Simulation summary

Formula & Symmetry & System & Method & Remark & Substitutional energy [eV] \\
\hline
ferroelectric LiNbO$_{3}$ & - & germanium atom occupying a lithium lattice site (GeLi), 1 out of 8 & HSE & doubtful: it includes the strain energy of another functional's geometry & 5.3 \\
Ir7Cu & Fm-3m & Li substituting for Cu, 1 in 4 & HSE & - & -1.3 \\
Ti$_{3}$NbGe$_{5}$Si$_{3}$ & P2 & zinc atom occupying a germanium lattice site (ZnGe) (next to 4 Ge, 1 Nb, 5 Si and 4 Ti), 1 out of 15 & optB86b-vdW & doubtful: it includes the strain energy of another functional's geometry & 0.5 \\
intermetallic Ti$_{5}$TaAl$_{6}$ & Cmmm & zirconium atom occupying a titanium lattice site (ZrTi) (next to 8 Al, 1 Ta and 3 Ti), 1 out of 15 & r²SCAN & - & 0.1 \\
MgSc4In3 & Pmma & Ta substituting for Sc (site 2 of 2), 1 in 16 & PET-MAD-S 1.6 (machine-learned potential) & - & 1.7 \\
YScMn$_{2}$CSi$_{2}$ & Cm & vanadium atom occupying a manganese lattice site (site 1 of 2), 1 out of 8 & r²SCAN & - & -0.2 \\
strontium calcium indium nitride (SrCaInN) & Cmcm & magnesium atom occupying a calcium lattice site (MgCa), 1 out of 8 & r2SCAN+SOC & doubtful: it includes the strain energy of another functional's geometry & 0.4 \\
LiIrSn4 & Fmmm & Ag substituting for Li, 1 in 4 & r²SCAN & - & 1.4 \\
intermetallic Ca$_{4}$AlSn$_{3}$ & C2/c & scandium atom occupying a calcium lattice site (ScCa), 1 out of 16 & PET-OMAD-S (machine-learned potential) & - & 0.3 \\
NbW$_{3}$S$_{6}$Te$_{2}$ & P3m1 & chlorine atom occupying a sulfur lattice site (ClS) (site 2 of 6), 1 out of 18 & rVV10 & - & 0.5 \\
intermetallic Ba$_{2}$AgZn$_{7}$ & P$\bar{4}$m2 & aluminum atom occupying a zinc lattice site (AlZn) (site 3 of 5), 1 out of 28 & HSE & - & -0.1 \\
niobium telluride (NbTe$_{4}$) & C2/c & bismuth atom occupying a niobium lattice site (BiNb), 1 out of 6 & SevenNet-l3i5 (machine-learned potential) & - & 1.9 \\
intermetallic Mn$_{2}$Ga$_{5}$ & P4/mbm & copper atom occupying a manganese lattice site (CuMn), 1 out of 12 & PET-OMat-S (machine-learned potential) & - & 0.7 \\
MgYCu & C2/m & Ag substituting for Mg, 1 in 12 & GGA-PBEsol & - & -0.3 \\
lanthanum titanium iridium silicide (La$_{2}$TiIr$_{3}$Si$_{4}$) & C222 & zinc atom occupying a silicon lattice site (ZnSi) (site 2 of 3), 1 out of 12 & HSE & - & 1.4 \\
Fe2Si & P-3m1 & Os substituting for Fe (next to 8 Fe), 1 in 24 & GGA-PBEsol & - & 1.8 \\
MoAl12 & Im-3 & Nb substituting for Al, 1 in 48 & r2SCAN+SOC & - & 0.4 \\
magnesium chromium nitride (Mg$_{3}$CrN$_{4}$) & Pmn2$_{1}$ & carbon atom occupying a nitrogen lattice site (CN) (site 2 of 3), 1 out of 16 & r2SCAN+rVV10 & doubtful: it includes the strain energy of another functional's geometry & 4.1 \\
intermetallic Ba$_{2}$AgGa$_{3}$ & Fmmm & rubidium atom occupying a barium lattice site (RbBa) (next to 2 Ag and 10 Ga), 1 out of 8 & GGA-PBEsol & - & 1.6 \\
RbH3O2 & Cmc21 & Na substituting for Rb, 1 in 6 & GGA-PBEsol & - & 0.4 \\
cerium ruthenium silicide (CeRuSi$_{3}$) & I4mm & osmium atom occupying a ruthenium lattice site (OsRu), 1 out of 5 & PET-OMat-S (machine-learned potential) & - & 0.3 \\
intermetallic Nb$_{2}$Fe$_{3}$Co & P6$_{3}$/mmc & aluminum atom occupying an iron lattice site (AlFe), 1 out of 18 & GGA-PBEsol & - & -0.5 \\
Ta2WS5Se & Cm & N substituting for S (site 3 of 3), 1 in 20 & r2SCAN+D3(BJ) & - & 1.5 \\
yttrium nickel germanide (YNiGe) & Pnma & lanthanum atom occupying an yttrium lattice site (LaY), 1 out of 8 & PET-OMat-S (machine-learned potential) & - & 0.5 \\